Computed values

[r²SCAN+rVV10 with HSE06 band edges] P-1 HfZrO4(001) [baddeleyite (001)] on Pbca HfO2(010): valence band offset of HfZrO₄ with respect to HfO₂ = 0.50 eV, conduction band offset of HfZrO₄ with respect to HfO₂ = -0.15 eV